1. alpha-GaN, Cd$_{\mathrm{Ga}}$–Sc$_{\mathrm{Ga}}$ center, charge 0, spin 1/2, about Cs symmetry, nucleus: Ga with 4 N at 1.93 to 1.95 Å, 1.95 Å from the atom with the most spin: DD-PBE0 on HSE06 geometries C$_Q$(⁶⁹Ga) 14.2 MHz, integrated spin magnetization in the atom's Voronoi volume -0.005 electrons